DFT results

## SiO$_{2}$ on a 4H-SiC(1$\bar{1}$00) substrate, O atom (bonded to 1 C at 1.12 Å; bonded to the added C; 3.4 Å into the amorphous SiO2 from the interface) at interstitial C (charge +1; spin moment 1 μB; 3.5 Å into the amorphous SiO2 from the interface) in a stack
HSE06 results
remark: one small model of the interface; atoms move off their sites
ground-state IAO charge of O: -0.22 e